Simulation summary

| crystal | symmetry | system | method | remark | energy of substitution [eV] |
|---|---|---|---|---|---|
| Hf₃AlCN | P3̄m1 | B-on-C substitution, 1 of 8 replaced | SG4 | doubtful: it includes the strain energy of another functional's geometry | 1.37 |
| Sn₃Ge₃Si₂ | Pm | Sb-on-Sn substitution (next to 1 Ge, 1 Si and 2 Sn), 1 of 12 replaced | PET-MAD-S 1.6 (machine-learned potential) | - | 0.06 |
| CdHg3Zn4S8 | P3m1 | Ga substituting for Zn (site 2 of 4), 1 in 12 | hybrid DFT (HSE06) | doubtful: it includes the strain energy of another functional's geometry | 1.50 |
| CuSn₂Sb₃ (copper tin antimonide) | Cc | Ga-on-Sn substitution (site 2 of 2), 1 of 12 replaced | DFT-PBEsol | - | -0.29 |